Computed values

Crystal & Symmetry & Case & Functional & Remark & Surface energy γ [J/m2] \\
\hline
AuBi & P63/mmc & (10-10) surface, 7.9 Å film & HSE & doubtful: it includes the strain energy of another functional's geometry & 0.35 \\
ordered Ba₀.₅Sr₀.₅Au₂ & P6/mmm & (112̄0) facet, 7.1 Å film & r²SCAN & - & 0.78 \\
La₃CSb & P6₃/mmc & (101̄0) facet, 6.0 Å film & GGA-PBEsol & - & 0.65 \\
UCoAl & P6̄2m & (101̄0) facet, 16.7 Å film & GGA-PBEsol & - & 2.06 \\
MnIr₄ & I4/m & (110) facet, 4.2 Å film & r²SCAN & not the ground state & 3.26 \\
ilmenite-type zinc metagermanate & - & (101̄1) facet, 4.1 Å film & SevenNet-l3i5 (machine-learned potential) & - & 0.64 \\
HfCuZn & P6̄2m & (101̄0) facet, 17.5 Å film & BLYP & doubtful: it includes the strain energy of another functional's geometry & 1.90 \\
Cs₃AgF₄ & Immm & (100) facet, 8.1 Å film & WC & doubtful: it includes the strain energy of another functional's geometry & 0.27 \\
SrAu₅Zn & I4̄m2 & (100) facet, 7.1 Å film & r²SCAN+SOC & doubtful: it includes the strain energy of another functional's geometry & 0.91 \\
Ag4Al3 & R3m & (11-20) surface, 5.8 Å film & GGA-PBEsol & - & 1.08 \\
cobalt digermanide (CoGe₂) & C2/m & (100) facet, 3.6 Å film & PET-OMat-S (machine-learned potential) & - & 0.99 \\
MoNi2Si3 & R3m & (11-20) surface, 5.6 Å film & r²SCAN & - & 1.96 \\
SrYO & C2/m & (001) facet, 7.8 Å film & r²SCAN & - & 0.65 \\
ScSbSe & P4/nmm & (110) facet, 10.7 Å film & DFT-LDA & doubtful: it includes the strain energy of another functional's geometry & 0.60 \\
MgRh2In & Fm-3m & (110) surface, 8.9 Å film & HSE & doubtful: it includes the strain energy of another functional's geometry & 1.66 \\
YAuSi & P6₃mc & (112̄0) facet, 6.4 Å film & HSE & doubtful: it includes the strain energy of another functional's geometry & 1.51 \\